[r2SCAN+rVV10] cubic TbNiSb (110)/cubic GaSb (110): work of separation = 1.91 J/m^2, minimum distance across the interface d_min = 2.63 Å, interfacial dipole = -0.48 eV
[r2SCAN+rVV10] Cr (110) in contact with ZrSi (210): work of separation = 3.37 J/m^2, metal–substrate work of adhesion Wa (not exceeding 2σ_metal) = 3.37 J/m^2, equilibrium contact angle = 86 °, equilibrium interface separation deq = 2.01 Å
[r2SCAN+rVV10] R-3m Sb2Te2Se(0001) on Fm-3m CaF2(111): work of separation = 0.21 J/m^2, minimum distance across the interface d_min = 3.16 Å, interfacial dipole = 0.16 eV
[r2SCAN+rVV10] P4/mmm MnPt(001) on Fm-3m BaS(100) (remark: this method failed a lab check: work of separation): work of separation = 1.20 J/m^2
[r2SCAN+rVV10] cubic CuBr (110)/tetragonal Bi₂O₂Se (103): work of separation = 0.44 J/m^2, minimum distance across the interface d_min = 1.90 Å, interfacial dipole = 0.99 eV
[r2SCAN+rVV10] P63/mmc MoTe2(0001) on R-3 CrGeTe3(0001): work of separation = 0.30 J/m^2, minimum distance across the interface d_min = 3.90 Å, interfacial dipole = -0.06 eV
[r2SCAN+rVV10] orthorhombic Cr₃C₂ (001)/cubic Ag (110): work of separation = 2.64 J/m^2, minimum distance across the interface d_min = 2.43 Å, contact potential difference Φ(Cr₃C₂) − Φ(Ag) = 0.53 eV
[r2SCAN+rVV10] tetragonal NbAs (103)/trigonal SiTe₂ (101̄0): work of separation = 0.75 J/m^2, minimum distance across the interface d_min = 2.60 Å, contact potential difference Φ(NbAs) − Φ(SiTe₂) = 0.30 eV